{"formula": "GeSi2N4", "sg": "#11", "case": "(001)-plane biaxial strain: -1%", "xc": "GFN1-xTB (tight binding)", "calculated direct band gap [eV]": 3.966}
{"formula": "NbSSe", "case": "sheet, -1.5% biaxial strain in its plane", "xc": "DFT (r2SCAN)", "remark": "doubtful", "work function Φ [eV]": 5.69}
{"formula": "Hf2VSnSe8", "sg": "#164", "xc": "DFT (r2SCAN)", "DOS near EF (about ±0.4 eV) [states/eV per atom]": 0.240, "DOS spin polarization near EF [%]": 65.59, "maximum local spin moment [μB]": 1.473}
{"formula": "CsNaCd8As6", "sg": "Pmmm", "xc": "MACE-MPA-0 (machine-learned potential)", "remark": "without LO-TO splitting", "highest optical phonon frequency at Γ [cm-1]": 168}
{"formula": "ZrSi2O6", "sg": "#5", "xc": "HSE06@PBE", "calculated direct band gap [eV]": 7.227}
{"formula": "TiHf2C2N", "sg": "#107", "case": "-1.5% [110] uniaxial strain", "xc": "MACE-MPA-0 (machine-learned potential)", "volume per atom [Å³/atom]": 11.4}
{"formula": "TiCoGe2", "sg": "#123", "xc": "MACE-MPA-0 (machine-learned potential)", "lowest optical phonon frequency at Γ (imaginary shown as negative) [cm-1]": 89.13}
{"formula": "Mg2TiGeO6", "sg": "#146", "case": "cell parameters taken from Mg2SnGeO6", "xc": "DFT-PBE", "average nearest-neighbour interatomic distance [Å]": 1.947, "mean bond length between the Ti site and its 6 nearest neighbours [Å]": 2.019}
{"formula": "In4SbAlAs5P", "sg": "#8", "xc": "PET-OMat-S (machine-learned potential)", "remark": "without LO-TO splitting", "highest optical phonon frequency at Γ [cm-1]": 326}
{"formula": "NbW2MoS8", "sg": "#156", "xc": "GFN1-xTB (tight binding)", "bulk modulus K [GPa]": 58}
{"formula": "Y2InN3", "sg": "#164", "xc": "DFT-PBE", "volume per atom [Å³/atom]": 14.2}
{"formula": "Sr2TiZrO6", "sg": "#123", "xc": "DFT (r2SCAN)", "E_form [eV/atom]": -3.53}
{"formula": "ScP", "sg": "#194", "xc": "DFT (LDA)", "isotropic shear modulus μ (Hill approximation) [GPa]": 20.67, "aggregate Young's modulus Y (VRH) [GPa]": 57.33}
{"formula": "HfO2", "sg": "P42/nmc", "case": "at 4 GPa", "xc": "GW (G0W0@PBE)", "calculated direct band gap [eV]": 6.443, "lab value": "HfO2 (phase not stated) at ambient pressure: smallest direct gap = 5.9 eV"}
{"formula": "KAuRe2O8", "sg": "I-4", "xc": "revPBE", "directional harmonic mean hole mass ⟨1/mh*⟩⁻¹ [mₑ]": 4.164}
{"formula": "Bi3Se4", "sg": "R-3m", "case": "-0.8% uniaxial strain along [1-100]", "xc": "GFN1-xTB (tight binding)", "strain energy [meV/atom]": -0.653, "axial stress under uniaxial loading (tensile positive) [GPa]": 0.604}